Q: What does LAK on r²SCAN geometries give for a Zn atom (bonded to 5 O at 1.92 to 2.23 Å) in underdense amorphous InGaZnO4 of density 5.53 g/cm³ (sample 4, generated by quenching, no defect introduced) (remark: such values missed their lab check; a learned potential made the glass)?
A: The C_Q (e²qQ/h) of ⁶⁷Zn is -13.5 MHz.